First-principles data

Task: estimate the CCSD(T)//ωB97X-D3(BJ) result for the gas-phase ion-pair formation e⁻ + iPr-fmd → (CH3)2CHNCH⁻ + NiPr⁺ (rearranged) + e⁻ (parent molecule: the neutral radical of the N,N'-diisopropylformamidinato ligand) (remark: not checked against measurements).
Answer: thermochemical threshold energy at 0 K 9.47 eV

Q: What does r2SCAN + harmonic transition-state theory give for a pristine In–O bond near the a-Al₂O₃/bixbyite In₂O₃(001) interface (0.6 Å into the bixbyite In2O3 from interface 2, total charge 0, reaction: In-O + H2O → In-OH + H-O) (remark: one path at one site in one model; only H's modes are counted, with one too many at the saddle; no tunnelling; not checked against measurements)?
A: The kinetic isotope effect on the reverse rate, hydrogen over deuterium (at 125 °C) is 2.7 and the kinetic isotope effect on the reverse rate, hydrogen over deuterium (at 400 °C) is 1.7.